Nb3W5 (space group Im-3m) | r²SCAN | magnetic moment: 0.0 μ_B/atom